Mn2Fe2PdNi3 [#99], -1.5% uniaxial strain parallel to [001] | PBEsol | cell volume per atom: 11.9 Å3/atom
Ti2TaC2Si [P63mc], +1.5% biaxial strain in the (0001) plane | PBE | cell volume per atom: 12.5 Å3/atom